Formula & Space group & System & Functional & Remark & Result \\
\hline
InGaZnO4 in the amorphous state & - & O atom (bonded to 2 Ga and 1 Zn; 3.53 Å from the defect) at an O vacancy (charge +2; the missing O was bonded to 1 In and 2 Zn; nearest metals Zn at 2.0 Å, In at 2.2 Å, Zn at 2.4 Å, Ga at 2.7 Å and Ga at 2.7 Å) & HSE06 on r2SCAN geometries & such values missed their lab check; a learned potential made the glass & C_Q(¹⁷O) 6.66 MHz \\
non-crystalline In–Ga–Zn oxide with [In]:[Ga]:[Zn] = 2:3:1 & - & O atom (bonded to 1 In and 2 Ga at 1.82 to 2.14 Å), defect-free, melt-quenched sample 7 & LAK on r2SCAN geometries & such values missed their lab check; a learned potential made the glass & C_Q(¹⁷O) 3.78 MHz \\
hydroxylated monoclinic HfO2(-111) with terminal and bridging OH densities of 2.3 and 2.3 nm⁻² respectively & - & loss peak (mostly the O-H stretch of OH bonded to Hf) in the infrared difference spectrum (after less before, reacting groups only, field normal to the surface, 20 cm-1 line width) of the step O-H* + RuCp2 → O-Ru(C5H5)* + CpH, cell covering 1.3 square nanometres & r2SCAN+rVV10 & not checked against measurements; the product may have lower forms & infrared (IR) absorption intensity lost per simulation cell, as for one line of the same height 9.8 km/mol \\
amorphous SiO2 with a surface OH density of 4.1 nm⁻² & - & reaction O-H* + O-La(OH)2* → (O)2La(OH)* + H2O (condensation; following O-H* + LaCp3 → O-La(C5H5)2* + CpH and then O-La(C5H5)2* + H2O → O-La(C5H5)(OH)* + CpH and then O-La(C5H5)(OH)* + H2O → O-La(OH)2* + CpH; the grafted La is bonded to two O and three OH of the surface), calculated in a cell of 1.45 square nanometers & HSE06-D3(BJ)//r2SCAN+rVV10 with a ωB97M-V cluster correction & not checked against measurements; one patch of a glass that a learned potential made; other bonds change too & ΔE‡ from the start of the reaction path 0.09 eV; transition-state energy relative to the adsorbed products 0.26 eV; overall energy barrier including desorption (largest rise from any state to a subsequent one) 0.94 eV \\
the gas-phase dissociative electron attachment e⁻ + Pt(CO)2(NMe3) → Pt(CO)2⁻ + NMe3 & - & - & ωB97M-V//ωB97X-D3(BJ) & not checked against measurements & 0 K thermochemical threshold energy -0.21 eV \\
H interstitial in 3:1:2 (In:Al:Zn) amorphous In-Al-Zn oxide & - & mean over sites, Fermi level at the conduction band minimum, against ½H2 & HSE06 (relaxed in HSE06) & a learned potential made the glass; not checked against measurements & formation energy at charge +1 -0.68 eV; E_form at charge -1 (only hydride sites included at charge -1) 1.06 eV \\
Nb-substituted hexagonal MoSi2(10-11) (one Mo site, 1.7 Å below the Si-terminated surface) & - & - & rev-vdW-DF2 & - & Nb height above the topmost atoms of the clean surface -1.54 Å; distance of Nb from the ideal lattice position 0.13 Å; d_min(Nb–Si) 2.61 Å; Nb Bader charge 0.81 e; maximum host-atom displacement 0.10 Å \\
Al (aluminum) & Fm-3m, no. 225 & sulfur replacing aluminum at the 60-degree (1/2)⟨110⟩ dislocation, b = 1/2⟨110⟩, ξ ∥ ⟨110⟩, (111) glide plane, defect repeated periodically every 8.5 Å along the line & DFT (PBEsol) & the same calculation in r2SCAN missed its lab check & binding energy to the dislocation (positive = attractive) 0.64 eV \\
single Bi adatom at a close-packed step on vicinal Ta(110) & - & - & r2SCAN+rVV10 & the program warned about an electronic state; the slab's magnetism may be an artefact & total-energy difference, adatom at the base of the step minus adatom on the terrace -0.760 eV \\
W2C (ditungsten carbide) & P-31m, no. 162 & interstitial Zn diffusion & RPBE on r2SCAN geometries & not checked against measurements & barrier to migration parallel to the (001) plane 1.52 eV; Em (3D) 2.68 eV; transition-state solution energy of Zn, highest saddle, vs. elemental bulk Zn 5.88 eV \\
Si vacancy near the Si2N2O/Si(001) interface & - & 0.9 Å into the Si from interface 2, at a site bonded to 1 N + 1 O + 2 Si & TASK & one site in one model; shallow levels aren't counted; the carrier is trapped on other atoms nearby; a broken-symmetry spin state & charge state of lowest formation energy with EF at the silicon valence band edge 0.00 e; stable charge state at the Si CBM -1 e \\
amorphous ternary oxide containing indium and zinc in a mole ratio of 1 to 2 & - & Zn atom (bonded to 4 O at 1.92 to 2.08 Å) (the lower in coupling of 2 such), defect-free, melt-quenched sample 3 & LAK on r2SCAN geometries & such values missed their lab check; a learned potential made the glass & C_Q(⁶⁷Zn) 24.5 MHz \\
gaseous SnCl2(CO) & - & name: carbonyldichlorotin & G0W0@ωB97X-D3(BJ)//ωB97X-D3(BJ) & not checked against measurements & binding energy of occupied level 8 counted down from the HOMO, degenerate levels counted once 16.4 eV; binding energy of occupied level 9 counted down from the HOMO, degenerate levels counted once 17.7 eV; binding energy of occupied level 10 counted down from the HOMO, degenerate levels counted once 20.5 eV; binding energy of occupied level 11 counted down from the HOMO, degenerate levels counted once 24.0 eV; binding energy of occupied level 12 counted down from the HOMO, degenerate levels counted once 24.5 eV; binding energy of occupied level 13 counted down from the HOMO, degenerate levels counted once 36.7 eV \\
the aqueous conversion of [WOCl(OH)4]²⁻ (octahedral, doublet) to [WO2Cl(OH)2]²⁻ (trigonal bipyramidal, doublet) & - & balanced by liquid water & LC-ωPBE-D3(BJ)/SMD//B3LYP-D4 with no outer waters & not checked against measurements & standard ΔG at 25 °C 16.8 kJ mol⁻¹ \\
unpassivated clean InSb(110) surface & - & reaction AsH3(g) → AsH2* + H* (dissociative adsorption; AsH2 goes to the In atom and H to the Sb atom) at two bonded surface atoms (bare In and bare Sb), cell cross-section 1.80 nm² parallel to the surface & r2SCAN+rVV10 & - & Bader charge on the reacting Sb atom in the transition state -0.29 e; Bader charge on the reacting In atom in the transition state 0.58 e; Bader charge on the reacting As atom in the transition state 0.33 e; Bader charge on the reacting H atom in the transition state -0.20 e \\
CH3CHOH on the COD-covered Ru(0001) surface (1.3 COD nm⁻²) & - & 1.59 nm² cell, cod: 1,5-cyclooctadiene & rev-vdW-DF2 & this method missed its lab check on clean surfaces & formation energy relative to CH4(g), H2O(g) and H2(g) 1.44 eV \\